Relaxed structures from a DFT study of an O vacancy near the interface of SiO2 on Si(001) (model 3)

They can include metastable forms and reference structures, such as a clean host or a free molecule. Learned potentials proposed many of the starting structures, and made any amorphous part.

A reaction's end (H9NO68Si133), relaxed in HSE06:
211
Lattice="10.8886 0 0 0 10.8886 0 0.5359 0.1607 30.0152" pbc="T T T"
O 2.799 8.202 0.188
O 8.295 2.723 0.283
Si 1.648 7.108 0.637
Si 1.275 1.294 0.741
Si 4.39 4.126 0.657
Si 3.914 9.326 0.662
Si 7.229 1.578 0.804
Si 7.443 7.398 0.81
Si 9.134 9.121 0.776
Si 9.413 3.789 0.862
Si 2.813 5.429 1.879
Si 2.807 0.04 2.003
Si 8.306 5.533 2.001
Si 0.077 8.217 1.995
Si 5.563 8.226 1.975
Si 5.653 2.783 2.082
Si 8.283 10.861 2.125
Si 10.916 2.628 2.196
Si 1.472 4.101 3.341
Si 4.206 6.781 3.293
Si 4.205 1.399 3.354
Si 6.96 4.18 3.423
Si 9.696 6.806 3.401
Si 1.435 9.579 3.375
Si 6.823 9.584 3.436
Si 9.612 1.285 3.544
Si 2.836 2.755 4.714
Si 5.539 5.485 4.748
Si 2.832 8.17 4.66
Si 8.26 8.183 4.71
Si 5.512 0.06 4.787
Si 8.27 2.756 4.779
Si 0.145 5.449 4.753
Si 0.125 10.863 4.838
Si 1.482 1.394 6.111
Si 6.893 1.413 6.13
Si 4.187 4.112 6.096
Si 9.659 4.096 6.114
Si 1.494 6.834 6.082
Si 6.909 6.842 6.102
Si 4.152 9.538 6.082
Si 9.609 9.512 6.126
Si 8.275 5.46 7.443
Si 5.535 8.206 7.45
Si 11.003 2.736 7.477
Si 5.54 2.767 7.474
Si 2.834 5.478 7.455
Si 10.995 8.164 7.453
Si 2.818 10.906 7.459
Si 8.265 10.915 7.461
Si 4.178 1.393 8.804
Si 9.626 1.379 8.835
Si 1.479 4.105 8.812
Si 6.919 4.116 8.827
Si 4.184 6.843 8.824
Si 9.639 6.806 8.807
Si 1.447 9.548 8.813
Si 6.888 9.572 8.816
Si 8.253 8.173 10.127
Si 5.531 0.062 10.169
Si 8.26 2.739 10.199
Si 2.845 2.758 10.173
Si 10.997 5.444 10.16
Si 5.551 5.479 10.169
Si 2.815 8.211 10.183
Si 10.992 10.906 10.185
Si 1.496 1.388 11.52
Si 4.218 4.111 11.546
Si 9.649 4.096 11.538
Si 1.471 6.796 11.513
Si 6.9 6.841 11.524
Si 9.589 9.527 11.486
Si 4.175 9.608 11.531
Si 6.848 1.419 11.571
Si 10.927 8.121 12.807
Si 8.191 10.861 12.827
Si 2.862 0.093 12.935
Si 11.042 2.739 12.87
Si 8.235 5.436 12.862
Si 2.882 5.483 12.889
Si 5.544 8.244 12.851
Si 5.523 2.797 13.008
Si 9.576 1.347 14.074
Si 1.431 9.495 14.058
Si 1.543 4.105 14.233
Si 9.546 6.803 14.21
Si 4.228 6.91 14.238
Si 6.847 9.564 14.29
Si 4.167 1.463 14.439
Si 6.919 4.183 14.364
Si 10.891 10.767 15.331
Si 8.319 2.671 15.545
Si 10.951 5.431 15.45
Si 2.767 8.252 15.492
Si 8.204 8.143 15.6
Si 5.696 5.777 15.7
Si 5.577 10.964 15.746
Si 3.011 3.064 15.822
O 1.025 0.859 16.154
Si 10.071 3.68 16.71
Si 1.587 6.636 16.692
H 2.626 5.593 16.841
Si 9.471 9.635 16.783
Si 3.992 9.651 16.903
Si 7.376 1.079 17.022
Si 4.52 4.363 17.036
Si 0.753 2.036 17.227
O 2.255 2.654 17.27
Si 6.902 7.113 17.281
O 8.422 10.756 17.325
O 5.675 3.269 17.484
H 3.093 10.557 17.669
H 9.731 4.11 18.075
O 10.108 8.903 18.101
O 1.108 7.065 18.203
Si 5.384 8.56 18.39
O 7.289 1.75 18.523
O 11.099 1.32 18.57
N 4.038 4.946 18.568
H 3.667 5.868 18.711
Si 6.595 3.183 18.813
Si 10.662 7.62 18.917
O 7.652 4.407 18.956
O 9.565 6.424 18.968
Si 7.999 5.99 19.14
H 3.598 4.289 19.197
O 6.019 9.818 19.255
O 4.705 7.598 19.544
Si 10.886 1.267 20.16
O 5.755 3.121 20.177
O 11.082 8.127 20.392
O 9.321 1.213 20.592
O 4.657 0.791 20.699
O 0.66 2.607 20.738
O 7.708 6.332 20.714
Si 5.657 10.413 20.722
O 0.678 10.779 20.699
O 3.246 2.982 20.939
Si 4.714 2.349 21.124
Si 4.549 7.71 21.156
Si 10.924 9.431 21.331
O 1.599 4.964 21.448
O 7.022 10.909 21.404
O 3.035 7.271 21.507
O 9.333 9.673 21.547
Si 8.591 0.218 21.645
Si 1.8 3.344 21.59
O 4.907 9.239 21.56
O 5.525 6.732 21.979
Si 7.01 6.135 22.163
Si 2.327 6.091 22.354
O 5.234 2.544 22.641
O 6.959 4.575 22.61
O 0.747 9.173 22.748
O 8.781 0.821 23.122
O 1.632 2.793 23.091
O 3.472 5.273 23.145
O 1.332 6.726 23.445
O 7.731 6.957 23.36
Si 6.195 3.486 23.539
H 2.034 3.244 23.838
Si 0.648 8.101 23.946
O 7.21 2.533 24.349
O 10.013 7.775 24.285
Si 8.078 1.181 24.518
O 5.311 4.28 24.639
Si 3.926 5.096 24.673
Si 8.576 7.233 24.712
O 7.139 10.82 24.98
O 1.358 8.692 25.249
O 2.73 4.215 25.333
O 4.096 6.536 25.361
O 8.726 5.839 25.538
O 9.28 1.463 25.556
O 7.924 8.376 25.666
O 5.411 8.827 25.774
H 2.854 10.612 25.926
Si 6.854 9.558 25.961
O 0.741 2.697 26.181
Si 2.132 9.448 26.448
Si 4.525 7.646 26.458
Si 2.018 3.574 26.636
Si 10.137 2.248 26.667
O 9.349 3.631 27.006
Si 8.964 5.209 27.011
O 3.2 8.363 27.051
O 3.113 2.633 27.354
O 5.295 4.155 27.442
O 6.903 10.175 27.465
O 1.608 4.781 27.614
O 5.371 6.836 27.586
O 1.068 9.957 27.559
O 10.176 6.041 27.719
O 5.358 1.451 27.777
O 7.593 5.387 27.839
O 10.338 1.194 27.886
Si 4.56 2.83 28.038
Si 6.014 5.449 28.13
Si 6.133 0.234 28.529
Si 0.563 5.532 28.587
Si 11.014 10.776 28.587
O 9.912 9.76 29.217
O 1.37 6.718 29.327
O 5.077 10.203 29.342
H 7.694 7.314 29.394
O 7.191 0.933 29.52
O 4.394 3.137 29.619
O 10.882 4.462 29.643
O 5.769 5.352 29.734
H 2.364 2.403 29.79
O 0.964 0.36 29.879
